Calculated properties

r2SCAN run on orthorhombic LaCo2Zn5 (Immm) finished: CIELAB lightness L* = 85, CIELAB red-green coordinate a* = -3, CIELAB b* (+ yellow, − blue) = 6, metric chroma C*ab = 7